First-principles data

## InGaO<sub>3</sub> II
r2SCAN results
mean Bader charge (In): 1.97 e
mean Bader charge (Ga): 1.98 e
mean Bader charge (O): -1.32 e

## C<sub>4</sub>H<sub>12</sub>CoO<sub>9</sub> (space group Cc, monoclinic)
r²SCAN+U+rVV10 results
field gradient Vzz (Co): -9.61 ×10²¹ V/m²
field gradient's asymmetry (Co): 0.82
quadrupole coupling size (Co): 97.6 MHz
highest NQR line (Co): 19.4 MHz

## Ga1 Sb3 Se6 (space group Cmc2<sub>1</sub>, orthorhombic)
r²SCAN+rVV10 results
hole mass (along c): 0.53 m_e
hole mass (along a): 2.2 m_e
hole mass (along b): 3.6 m_e

## K3 Np1 S6 V2 (space group C2/m, monoclinic)
r2SCAN results
band centre from the Fermi level (filled shells, V 3d): -1.53 eV
electrons per atom (filled shells, S 3p): 4.8
band centre from the Fermi level (filled shells, S 3p): -3.05 eV

## Cl1 N3 Sr1 (space group P2<sub>1</sub>/m, monoclinic)
HSE06 results
theoretical band gap: 5.59 eV

## Np1 S8 Tl3 Y3 (space group R-3m, rhombohedral)
r²SCAN+rVV10 results
theoretical least direct gap: 1.24 eV
theoretical band gap with spin-orbit coupling: 1.04 eV

## Mg2 Pd2 Pt3 (space group C2/m, monoclinic)
r2SCAN results
formation energy: -0.56 eV/atom

## Ag2 Cs2 F7 K1 (space group I4/mmm, tetragonal)
r2SCAN results
quadrupole coupling size (K): 0.126 MHz
highest NQR line (K): 0.063 MHz
field gradient Vzz (Ag): 1.86 ×10²¹ V/m²
field gradient's asymmetry (Ag): 0.00

## CH5N7O3 (space group C2/c)
r²SCAN+rVV10 results
electrons per atom (filled shells, C 2p): 1.7
band centre from the valence band top (filled shells, C 2p): -6.20 eV
electrons per atom (filled shells, H 1s): 0.5
band centre from the valence band top (filled shells, H 1s): -7.83 eV
electrons per atom (filled shells, O 2p): 4.5
band centre from the valence band top (filled shells, O 2p): -3.03 eV

## C10H5F4MnO2 (space group P-1)
r²SCAN+rVV10 shifted to the HSE06 gap results
refractive index at 589 nm (perpendicular to the ac plane): 1.76
refractive index at 589 nm (at 34° from a): 1.82
refractive index at 589 nm (at 33° from c): 1.87

## Ge4 Ir2 Pt1 (space group C2/m, monoclinic)
r2SCAN results
volume: 17.9 Å³/atom

## C<sub>11</sub>H<sub>7</sub>NO<sub>2</sub> (space group P-1, triclinic)
HSE06 results
theoretical least direct gap: 2.75 eV
theoretical band gap with spin-orbit coupling: 2.72 eV

## Ca4 N8 Ta3 Ti1 (space group R-3m, rhombohedral)
r2SCAN results
nearest neighbours (Ta–N): 2.15 Å
nearest neighbours (Ti–N): 2.17 Å
nearest neighbours (Ca–N): 2.42 Å

## Sr2Ir2In3 (space group C2/m)
r2SCAN results
volume: 24.3 Å³/atom

## Cl3 Cr1 F1 K2 (space group Immm, orthorhombic)
r²SCAN+U results
electron mass (along b): 1.6 m_e
electron mass (along a): 2.8 m_e
electron mass (along c): 12 m_e

## Y3Pt4Ga4 (space group Immm)
r2SCAN results
resistivity times mean free path along worst axis: 20.9 ×10⁻¹⁶ Ω m²

## As2 Ce2 N2 U1 (space group C2/m, monoclinic)
HSE06 results
theoretical band gap: 1.07 eV

## Li3 Ni3 Sn2 (space group R3m, rhombohedral)
r2SCAN results
mean Bader charge (Li): 0.84 e
mean Bader charge (Ni): -0.59 e
mean Bader charge (Sn): -0.38 e

## Ir1 Mg5 Pt4 (space group P4/mmm, tetragonal)
r2SCAN results
mean Bader charge (Mg): 1.63 e
mean Bader charge (Ir): -1.73 e
mean Bader charge (Pt): -1.60 e

## O4 Pd1 Ru1 (space group P2<sub>1</sub>/c, monoclinic)
r2SCAN results
field gradient Vzz (Ru): 12.2 ×10²¹ V/m²
field gradient's asymmetry (Ru): 0.78
quadrupole coupling size (Ru): 136 MHz
highest NQR line (Ru): 37.2 MHz

## Ga8 Y3 (space group C2/m, monoclinic)
r2SCAN results
states at the Fermi level: 0.23 per eV per atom

## Rb2LaScS4 (space group P2/m)
r²SCAN with spin–orbit coupling results
valence spin splitting: 0.00 meV
valence spin splitting coefficient α: 0.00 eV Å
conduction spin splitting: 0.00 meV
conduction spin splitting coefficient α: 0.00 eV Å

## La7Ru2Ag2 (space group Cmmm)
r2SCAN results
permittivity at 633 nm (ε1): 0.60
permittivity at 633 nm (ε2): 18

## In8 Sn3 Sr3 (space group Immm, orthorhombic)
r2SCAN results
nearest neighbours (In–In): 2.85 Å
nearest neighbours (In–Sn): 3.01 Å
nearest neighbours (Sr–Sn): 3.54 Å
nearest neighbours (Sr–In): 3.62 Å